Computed values

Si, Ga_{Si}–Feᵢ complex, charge 0, spin 3/2, about C3v symmetry, nucleus: Ga with 4 Si at 2.33 to 2.44 Å and 1 Fe at 2.49 Å, part of the defect, 2.49 Å from the atom with the most spin by r2SCAN on HSE06 geometries => spin-up minus spin-down electron count in the atom's Voronoi cell 0.043 electrons